Simulation summary

According to GGA-PBE, Na$_{2}$BaSnO$_{4}$ (space group P-6m2, No. 187) has an E$_{f}$ of -1.65 eV per atom.
According to SevenNet-0 (machine-learned potential), TiW$_{3}$C$_{2}$ (space group P6$_{3}$/mmc, No. 194) has an E$_{f}$ of 0.03 eV per atom.
At the AM05 level, WMo$_{3}$Se$_{5}$Te$_{3}$ (space group P3m1, No. 156) (remark: doubtful: it includes the strain energy of another functional's geometry) shows an E$_{f}$ of -0.46 eV per atom.
At the LDA level, SrLa (space group Cmmm, No. 65) shows an E$_{f}$ of 0.19 eV per atom.
At the GGA-PBE level, Mo$_{4}$S$_{2}$SeTe$_{5}$ (space group Pm, No. 6) (remark: doubtful: it includes the strain energy of another functional's geometry) shows an E$_{f}$ of -0.41 eV per atom.
According to GGA-PBE, wurtzite Si$_{0.5}$Ge$_{0.5}$ (space group P6$_{3}$mc, No. 186) has an E$_{f}$ of 0.04 eV per atom.
At the SevenNet-0 (machine-learned potential) level, Ca$_{2}$ScNbO$_{6}$ (space group P4/mmm, No. 123) shows an E$_{f}$ of -2.97 eV per atom.
According to GGA-PBEsol, FeAu7 (space group I4/mmm) has an E$_{f}$ of 0.12 eV per atom.
According to r²SCAN, PtSn$_{2}$ (space group P31m, No. 157) (remark: doubtful: it includes the strain energy of another functional's geometry) has an E$_{f}$ of -0.30 eV per atom.
At the GGA-PBEsol level, Cu2AlBC2 (space group P-6m2) shows an E$_{f}$ of 0.82 eV per atom.
According to PET-OMat-S (machine-learned potential), Re$_{2}$WTaTe$_{8}$ (space group Pm, No. 6) (remark: doubtful: it includes the strain energy of another functional's geometry) has an E$_{f}$ of -0.11 eV per atom.
According to rSCAN, In$_{2}$GaP$_{2}$As (space group P3m1, No. 156) (remark: doubtful: it includes the strain energy of another functional's geometry) has an E$_{f}$ of -0.38 eV per atom.